DFT results

rhombohedral HfCdO₃ (R3c), neutral cadmium vacancy (V_Cd), supercell size: 70 atoms, reference: pure elements | SevenNet-0 (machine-learned potential) | formation enthalpy 3.25 eV
ThPd (Pnma), (001) surface, 14.5 Å film | rVV10 | DOS within ~0.2 eV of E_F 1.005 states/eV per atom
argutite (GeO₂), (100) surface, 6.6 Å thick film | HSE06@PBE | computed lowest direct bandgap 4.331 eV [measured: bulk GeO2 (rutile, P42/mnm): band gap = 4.68 eV]
tetragonal Au₄Ti (I4/m) | r2SCAN meta-GGA | a-axis length 6.529 Å | length of lattice vector c 3.985 Å | density 16.34 g/cm³ | average nearest-neighbor distance 2.811 Å | separation of the closest pair of atoms 2.802 Å [measured: a = 6.46, c = 3.975 Å (D1a)]
6H-SiC (P63mc), Bi substituting for Si (site 1 of 3), 1 in 24 | DFT (PBEsol) (remark: doubtful) | energy of substitution 6.12 eV
orthorhombic Sn₂NiCu₅ (Pmm2), neutral copper vacancy (V_Cu) (site 2 of 3), supercell size: 32 atoms | DFT (PBE) | DOS within ~0.4 eV of E_F 0.391 states/eV per atom
orthorhombic ordered Sn₀.₅Ge₀.₂₅Si₀.₂₅O₂ (Cmm2) | MACE-MPA-0 (machine-learned potential) | ΔE_f -1.98 eV/atom
cubic NiO, (001) surface, 12.6 Å thick film | SevenNet-l3i5 (machine-learned potential) (remark: not the ground state) | γ_surf 1.28 J m-2
MgSnN2 (P3m1), neutral Mg vacancy, under -2% of biaxial strain in the (0001) plane, 36-atom cell | r²SCAN+rVV10 | total spin moment per cell 2.074 Bohr magnetons | largest local magnetic moment (spin contribution) 0.435 Bohr magnetons
orthorhombic Si₂GeO₆ (C222) | vdW-DF-cx (remark: doubtful: the cell and its end members may not have kept one structure) | energy of mixing ΔE_mix (reference states: SiO₂ and GeO₂, both in space group P6422) 10.11 meV per atom
TiO2-II (Pbcn) | DFT (PBEsol) | mean electronic dielectric constant ε_∞ 7.510 [measured: TiO2 (rutile, P42/mnm): electronic permittivity = 7]
trigonal Ti₃CN₂ (P-3m1), (10-10) surface, 10.4 Å thick film | DFT (PBEsol) | average nearest-neighbor distance 2.005 Å | distance between the top and bottom atomic planes of the slab 9.131 Å | separation of the closest pair of atoms 1.882 Å